DFT results

3C-CSi (No. 216), neutral vacancy on the C sublattice, 54-atom cell / LDA / average displacement of first-nearest-neighbor atoms away from the defect site 0.020 Å / maximum host-atom displacement Δr_max 0.020 Å
SnGeSi14 (P-42m), neutral Si vacancy (site 2 of 5), 32-atom cell / LDA / average displacement of first-nearest-neighbor atoms away from the defect site -0.320 Å / maximum host-atom displacement Δr_max 0.509 Å
WMo3S8 (Pmm2), neutral S vacancy (site 4 of 4), 24-atom cell / PBE+D3(BJ) / average displacement of first-nearest-neighbor atoms away from the defect site -0.031 Å / maximum host-atom displacement Δr_max 0.041 Å
Hf₂O₈TiV (No. 6), neutral vacancy on the Hf sublattice (site 2 of 2), 24-atom cell / PBE / average displacement of first-nearest-neighbor atoms away from the defect site 0.326 Å / maximum host-atom displacement Δr_max 0.980 Å
Al₃GaO₆ (No. 146), neutral vacancy on the Al sublattice (site 1 of 3), 40-atom cell / PBEsol / average displacement of first-nearest-neighbor atoms away from the defect site 0.166 Å / maximum host-atom displacement Δr_max 0.310 Å
Cu₂InO₄Sc (No. 10), neutral In on the Sc site, 32-atom cell / PBE / average displacement of first-nearest-neighbor atoms away from the defect site 0.056 Å / maximum host-atom displacement Δr_max 0.062 Å
Mg2TiGeO6 (R3), neutral Ge-on-Mg antisite (site 1 of 2), 40-atom cell / PBE / average displacement of first-nearest-neighbor atoms away from the defect site 0.104 Å / maximum host-atom displacement Δr_max 0.153 Å
TaWMoN3 (R3), neutral Mo-on-Ta antisite, 24-atom cell / r2SCAN / average displacement of first-nearest-neighbor atoms away from the defect site 0.032 Å / maximum host-atom displacement Δr_max 0.046 Å
spinel CdGa₂O₄ (No. 227), neutral Cd on the Ga site, 28-atom cell / PBE / average displacement of first-nearest-neighbor atoms away from the defect site 0.195 Å / maximum host-atom displacement Δr_max 0.246 Å
Al₅As₃PSb (No. 1), neutral vacancy on the Al sublattice (next to 1 As, 1 P and 2 Sb), 30-atom cell / r2SCAN / average displacement of first-nearest-neighbor atoms away from the defect site -0.223 Å / maximum host-atom displacement Δr_max 0.466 Å
Pt2SSe3 (P-3m1), neutral Se vacancy (site 2 of 3), 36-atom cell / PBE+D3(BJ) / average displacement of first-nearest-neighbor atoms away from the defect site -0.032 Å / maximum host-atom displacement Δr_max 0.088 Å
Al₂Cd (No. 139), neutral Al on the Cd site, 27-atom cell / PBE / average displacement of first-nearest-neighbor atoms away from the defect site -0.036 Å / maximum host-atom displacement Δr_max 0.047 Å
Bi₃Ga₂In (No. 156), neutral vacancy on the Bi sublattice (next to 4 Ga), 24-atom cell / PBE / average displacement of first-nearest-neighbor atoms away from the defect site -0.075 Å / maximum host-atom displacement Δr_max 0.889 Å
InLiO₄Sn (No. 26), neutral vacancy on the In sublattice, 28-atom cell / PBE / average displacement of first-nearest-neighbor atoms away from the defect site 0.204 Å / maximum host-atom displacement Δr_max 1.601 Å
MgZn2O3 (P31m), neutral O vacancy (next to 4 Zn), 36-atom cell / PBEsol / average displacement of first-nearest-neighbor atoms away from the defect site -0.207 Å / maximum host-atom displacement Δr_max 0.249 Å
AlGa₅N₃P₃ (No. 156), neutral vacancy on the Ga sublattice (site 3 of 5), 48-atom cell / PBEsol / average displacement of first-nearest-neighbor atoms away from the defect site 0.100 Å / maximum host-atom displacement Δr_max 0.280 Å
AsGa₄P₃ (No. 115), neutral vacancy on the P sublattice (site 2 of 2), 32-atom cell / PBE / average displacement of first-nearest-neighbor atoms away from the defect site -0.121 Å / maximum host-atom displacement Δr_max 0.133 Å
GaNb4Se8 (F-43m), neutral Ga-on-Nb antisite, 26-atom cell / PBE / average displacement of first-nearest-neighbor atoms away from the defect site 0.014 Å / maximum host-atom displacement Δr_max 0.147 Å
LaRu4P12 (Im-3), neutral Ru-on-P antisite, 34-atom cell / r2SCAN / average displacement of first-nearest-neighbor atoms away from the defect site 0.033 Å / maximum host-atom displacement Δr_max 0.170 Å
Al₃As₃InP (No. 38), neutral vacancy on the As sublattice (next to 3 Al and 1 In), 32-atom cell / PBEsol / average displacement of first-nearest-neighbor atoms away from the defect site -0.228 Å / maximum host-atom displacement Δr_max 0.826 Å
ZnIn2Se4 (I-4), neutral In-on-Zn antisite, 35-atom cell / PBEsol / average displacement of first-nearest-neighbor atoms away from the defect site 0.158 Å / maximum host-atom displacement Δr_max 0.160 Å
TiSnS3Se (Ima2), neutral Sn vacancy, 24-atom cell / PBE / average displacement of first-nearest-neighbor atoms away from the defect site -0.330 Å / maximum host-atom displacement Δr_max 2.144 Å
AlInP₂ (No. 156), neutral vacancy on the In sublattice (site 1 of 2), 32-atom cell / PBE / average displacement of first-nearest-neighbor atoms away from the defect site -0.185 Å / maximum host-atom displacement Δr_max 0.291 Å
MoS₃TeZr (No. 156), neutral Te on the Mo site, 24-atom cell / PBE+D3(BJ) / average displacement of first-nearest-neighbor atoms away from the defect site 0.141 Å / maximum host-atom displacement Δr_max 0.154 Å
CdHgTe2 (P-4m2), neutral Hg vacancy, 32-atom cell / PBE / average displacement of first-nearest-neighbor atoms away from the defect site -0.246 Å / maximum host-atom displacement Δr_max 0.247 Å
ZnSnS3 (R3c), neutral Zn-on-Sn antisite, 30-atom cell / PBE / average displacement of first-nearest-neighbor atoms away from the defect site -0.051 Å / maximum host-atom displacement Δr_max 0.188 Å
Ba₂HgO₄Zn (No. 123), neutral vacancy on the Hg sublattice, under +2% of biaxial strain in the (001) plane (on the ordered crystal's own axes), 32-atom cell / PBE / average displacement of first-nearest-neighbor atoms away from the defect site 0.452 Å / maximum host-atom displacement Δr_max 0.452 Å
Al₃Be₂GaO₈ (No. 6), neutral vacancy on the Al sublattice (site 1 of 3), 42-atom cell / PBE / average displacement of first-nearest-neighbor atoms away from the defect site 0.138 Å / maximum host-atom displacement Δr_max 0.264 Å
rock-salt NZr, neutral vacancy on the Zr sublattice, 54-atom cell / PBEsol / average displacement of first-nearest-neighbor atoms away from the defect site 0.081 Å / maximum host-atom displacement Δr_max 0.081 Å
Zr2GeSiO8 (I-4), neutral Zr vacancy (site 1 of 2), 24-atom cell / PBE / average displacement of first-nearest-neighbor atoms away from the defect site 0.206 Å / maximum host-atom displacement Δr_max 0.473 Å
GaMgO₄Sc (No. 74), neutral vacancy on the Mg sublattice, 28-atom cell / r2SCAN / average displacement of first-nearest-neighbor atoms away from the defect site 0.164 Å / maximum host-atom displacement Δr_max 0.202 Å
AlIn₂N₇Sc₄ (No. 160), neutral In on the Sc site (site 2 of 4), 42-atom cell / PBE / average displacement of first-nearest-neighbor atoms away from the defect site 0.061 Å / maximum host-atom displacement Δr_max 0.083 Å